Computed values

At the r²SCAN+rVV10 level, the reaction Cl* + MoOCl4 → MoOCl5* (bound by one of its O in the place of that Cl) on Cl-covered m-HfO2(-111) (terminal: 2.3 nm⁻², bridging: 6.9 nm⁻²) (1.31 nm² supercell) (remark: includes the strain of a crowded layer) shows a Mo-Cl distance at the transition state (a bond that the reaction forms) of 2.62 Å, a O-Hf distance at the transition state (a bond that the reaction forms) of 2.75 Å, a Cl-Hf distance at the transition state (a bond that the reaction breaks) of 2.71 Å, a lower bound on the transition state's imaginary frequency of 60 cm-1 and a zero-point correction to the transition-state energy (relative to the separated reactants) of 0.02 eV.
According to PBE0-D3(BJ)//ωB97X-D3(BJ), the gas-phase reaction Al(CH3)3 + Si(NH2)(OSiH3)3 → Al(CH3)2(NH2) + Si(CH3)(OSiH3)3 (second reactant: a molecular model of an amino group on oxide; surface modeled: silicon oxynitride) (remark: not checked against measurements) has an activation enthalpy at 298 K (from separated reactants, singlet path) of 11.8 kJ/mol.
According to RPBE on r²SCAN geometries, an Ir atom dissolved interstitially in amorphous ZrB2 (seeded in the largest open-volume sites and relaxed, site-averaged) (remark: the same calculation in r2SCAN missed its lab check; a learned potential made the glass; some hops end in hardly any well; other atoms move most in some hops; single hops understate the barrier to diffusion) has a barrier of the easiest single hop of 2.14 eV and a solution energy at the easiest hop's saddle (against bulk Ir) of 1.41 eV.
At the rev-vdW-DF2 level, MoBr4* on the Si-terminated hexagonal MoSi2(10-11) surface (remark: the surface itself rearranges) shows a shortest bond from adsorbate Mo to surface Si of 2.40 Å, a shortest bond from adsorbate Mo to surface Mo of 3.20 Å, a shortest bond from adsorbate Br to surface Mo of 2.62 Å, a shortest bond from adsorbate Br to surface Si of 2.41 Å and a longest Mo-Br bond length within the adsorbate of 2.98 Å.
According to RPBE//rev-vdW-DF2, the reaction Ti(CH3CH(CH2)CH3)(N(CH3)2)2Cl* + H* → Ti(N(CH3)2)2Cl* + CH3CH(CH3)CH3* on Al-terminated Al3Ti(110) has an activation barrier from the separately adsorbed reactants of 0.17 eV.
According to r²SCAN-D4//ωB97X-D3(BJ), the gas-phase dissociative ionization e⁻ + MoMeF → MoMe + F⁺ + 2 e⁻ (remark: not checked against measurements) has a thermochemical threshold energy at 0 K of 22.71 eV.
According to r²SCAN+rVV10//rev-vdW-DF2, HCl adsorbed on Cl-precovered Ir(111) with 7.8 Cl atoms per nm² (surface cell area 1.03 nm²) (remark: the same calculation in rev-vdW-DF2 missed its lab check on clean surfaces; the search may have missed a lower arrangement of the layer) has an adsorption energy (negative if bound) of -0.25 eV.
According to rev-vdW-DF2, *CH2CHCH → *CHCHCH + *H on the Al/Ni-terminated NiAl(110) facet (remark: this method missed its lab check) has an activation barrier from the adsorbed reactant of 0.65 eV.
At the HSE06 on r²SCAN+rVV10 geometries level, polar orthorhombic Hf0.5Zr0.5O2 (space group 29) with a cation-site Si fraction of 6.25% ((111) film, εxx = εyy = -1%, single SQS cell (Hf15Zr15Si2O64), lowest unconstrained switching pathway found, 32 f.u. switched) shows a calculated band gap (at the transition state) of 5.68 eV.
At the CCSD(T)//PBE0-D3(BJ) level, the gas-phase reaction MnCp(CO)3 → MnCp(CO)2 + CO (remark: a ground state's spin is unsure) shows a bond dissociation enthalpy at 298 K of 227.0 kJ/mol.
According to hybrid DFT (HSE06), interstitial-type H defect near the boundary of non-crystalline HfO2 on non-crystalline In3GaZn2O8 (3.0 Å from interface 1 in a-In3GaZn2O8, bonded to 1 O for q = +1 and to 2 O for q = -1) (remark: one site in one model; the H stays a proton, with its electrons on the stack's own atoms; its depth differs with its charge) has a net spin moment (charge state -1) of 0.00 μB, a length of the H atom's shortest bond, to O (charge state -1) of 1.052 Å and an intrinsic atomic orbital (IAO) charge of the H atom (charge state -1) of 0.36 e.
According to rev-vdW-DF2, an acetylacetonate (acac) adlayer on Rh(111) (1.01 nm² cell, acac: acetylacetonate) has a work function (4.0 per nm²) of 3.46 eV, a mean Bader charge per adsorbate (4.0 per nm²) of -0.57 e, a work function (5.0 per nm²) of 4.55 eV and a mean Bader charge per adsorbate (5.0 per nm²) of -0.47 e.